DFT results

Crystal  Case  Method  Remark  Result
amorphous In-Ga-Zn oxide (In:Ga:Zn = 2:3:1)  O atom (bonded to 1 In, 1 Ga and 1 Zn; 3.55 Å from the defect) at interstitial H (charge -1; as H on metal; nearest metals Zn at 1.7 Å, Zn at 2.0 Å, In at 2.4 Å, In at 2.8 Å and Ga at 3.6 Å)  HSE06 on r2SCAN geometries  such values missed their lab check; a learned potential made the glass; usually not the lowest form at this charge; includes a lasting rearrangement of the glass  electric quadrupole coupling constant C_Q of the O-17 nucleus 4.73 MHz
added Ir atom in a-AlN  charge state q = +1, electron chemical potential at midgap, average over the cells' most stable sites  HSE06 on r2SCAN geometries  not checked against measurements; a learned potential made the glass; the glass settled further in some cells  insertion energy relative to an isolated Ir atom -4.01 eV
reaction Ru(hfac)2(CO)2* → Ru(CF3C(O)CC(CF3)O)(hfac)(CO)2* + H* on Ru(0001) precovered with 3.8 CO per nm²  1.59 nm² cell, hfac: hexafluoroacetylacetonate  optB88-vdW//rev-vdW-DF2  the same calculation in rev-vdW-DF2 missed its lab check on clean surfaces' barriers; the barrier may be too high, as the path starts above the reactants' lowest state  intrinsic activation energy of the surface step, from the adsorbed reactant 1.12 eV; change in apparent activation energy relative to the clean surface, both measured from the gas phase 0.29 eV
the reaction SiCl3OC(CH3)(CHC(CH3)(O))* → SiCl2OC(CH3)(CHC(CH3)(O))* + Cl* on Ni/Si-terminated NiSi(010) (axes b < a < c)  -  harmonic transition-state theory on r2SCAN+rVV10//rev-vdW-DF2  the same calculation in rev-vdW-DF2 missed its lab check on barriers  log10 of the reverse rate constant in s⁻¹ at 300 °C, per site at unit coverages -4.2; log10 of the probability of reaction per surface impingement from the gas at 300 °C 0.0